First-principles data

ZrRu3C (Pm-3m), Ta substituting for Zr, 1 in 8 / r2SCAN meta-GGA / substitution energy E_sub 1.00 eV
HfCuGaAl (Pmmm, no. 47), Au-for-Ga substitution, 1 in 8 / r²SCAN+SOC (remark: doubtful: it includes the strain energy of another functional's geometry) / substitution energy E_sub 0.28 eV